Computed values

We ran DFT-r2SCAN on In3PdNi2 [Cmmm, #65] (+1% (001) biaxial strain) and found that its lattice parameter along the a axis is 5.467 Å, its cell parameter along the b axis is 9.310 Å, its c lattice constant is 4.352 Å, its crystallographic density D_x is 8.520 g/cm^3, its average nearest-neighbor distance ⟨d_NN⟩ is 2.665 Å and its shortest Pd nearest-neighbour distance is 2.699 Å.